Simulation summary

crystal & system & method & remark & NQCC C_Q for Ga-71 [MHz] \\
\hline
a-InGaZnO$_4$ obtained at a quenching rate of 3 K ps⁻¹ & Ga atom (bonded to 4 O at 1.84 to 1.93 Å) (the lower in coupling of 2 such), non-defective cell, melt-quench realization 4 & HSE06 on r²SCAN geometries & such values missed their lab check; a learned potential made the glass & -16.6 \\